First-principles data

## SnO2 (P42/mnm) with As on 4.17% of the Sn sites (1.1×10²¹ cm⁻³), periodic array of neutral dopants, at the undoped r2SCAN lattice, no spin-orbit coupling
TASK on r²SCAN geometries results
remark: the same calculation in HSE06 missed its lab check; the mass is rough, as the band is strongly mixed
optical effective mass of electrons m*_opt: 0.447 m_e
unscreened free-carrier plasma energy: 1.88 eV